DFT results

SevenNet-l3i5 (machine-learned potential) run on tetragonal PtCo4Ti5 in P4/mmm finished: shear modulus (Hill average) = 29.44 GPa, Young's modulus (Hill average) = 83.06 GPa, elastic constant C11 = 192.4 GPa, elastic constant C12 = 141.8 GPa, elastic constant C13 = 142.5 GPa, elastic constant C33 = 164.6 GPa
PET-OMat-S (machine-learned potential) run on monoclinic Y2La8Sb2SeS3 in C2/m finished: shear modulus (Hill average) = 17.75 GPa, Young's modulus (Hill average) = 47.49 GPa, Poisson's ratio (Hill average) = 0.337, longitudinal speed of sound in a polycrystal = 3.531 km/s, transverse speed of sound in a polycrystal = 1.749 km/s, elastic Debye temperature = 187.0 K
DFT-PBEsol run on tetragonal In4BP5 in I-4m2 finished: shear modulus (Hill average) = 34.65 GPa, Young's modulus (Hill average) = 90.27 GPa, elastic constant C11 = 124.7 GPa, elastic constant C12 = 37.63 GPa, elastic constant C13 = 60.15 GPa
MACE-MPA-0 (machine-learned potential) run on tetragonal In4Fe3Mn in P4/mmm finished: shear modulus (Hill average) = 31.50 GPa, Young's modulus (Hill average) = 84.68 GPa, elastic constant C11 = 123.0 GPa, elastic constant C12 = 66.83 GPa, elastic constant C13 = 85.07 GPa, elastic constant C33 = 96.36 GPa
MACE-MPA-0 (machine-learned potential) run on hexagonal GaCdSc in P-6m2 finished: shear modulus (Hill average) = 47.74 GPa, Young's modulus (Hill average) = 117.0 GPa, elastic constant C11 = 155.0 GPa, elastic constant C12 = 52.95 GPa, elastic constant C13 = 34.17 GPa, elastic constant C33 = 104.7 GPa
MACE-MPA-0 (machine-learned potential) run on Ru2NiCuAl2 in P4mm finished: shear modulus (Hill average) = 89.14 GPa, Young's modulus (Hill average) = 230.3 GPa, elastic constant C11 = 261.5 GPa, elastic constant C12 = 148.9 GPa, elastic constant C13 = 142.2 GPa, elastic constant C33 = 271.1 GPa
EAM (force field) run on tetragonal Ag4Ni5 in I4/mmm finished: shear modulus (Hill average) = 31.42 GPa, Young's modulus (Hill average) = 86.63 GPa, elastic constant C11 = 181.8 GPa, elastic constant C12 = 70.10 GPa, elastic constant C13 = 105.6 GPa, elastic constant C33 = 144.3 GPa
rVV10 run on triclinic C42H24N16O2 in P-1 finished: shear modulus (Hill average) = 5.90 GPa, Young's modulus (Hill average) = 15.80 GPa, Poisson's ratio (Hill average) = 0.339
PET-OMat-S (machine-learned potential) run on rhombohedral BiRbS2 in R3m finished: shear modulus (Hill average) = 19.46 GPa, Young's modulus (Hill average) = 49.50 GPa, elastic constant C11 = 63.79 GPa, elastic constant C12 = 23.10 GPa, elastic constant C13 = 21.06 GPa, elastic constant C33 = 66.96 GPa
DFT-HSE06 run on tetragonal NiRb2Cl5 in I4mm finished: shear modulus (Hill average) = 5.70 GPa, Young's modulus (Hill average) = 14.64 GPa, elastic constant C11 = 18.16 GPa, elastic constant C12 = 7.13 GPa, elastic constant C13 = 8.68 GPa, elastic constant C33 = 16.99 GPa
rVV10 run on monoclinic MnGeBr4 in C2/m finished: shear modulus (Hill average) = 10.44 GPa, Young's modulus (Hill average) = 27.11 GPa, largest spin moment on one atom = 4.511 μB, Poisson's ratio (Hill average) = 0.298
MACE-MPA-0 (machine-learned potential) run on tetragonal In3Co4Mg in P4/mmm finished: shear modulus (Hill average) = 57.09 GPa, Young's modulus (Hill average) = 146.8 GPa, elastic constant C11 = 212.1 GPa, elastic constant C12 = 35.59 GPa, elastic constant C13 = 94.57 GPa, elastic constant C33 = 153.7 GPa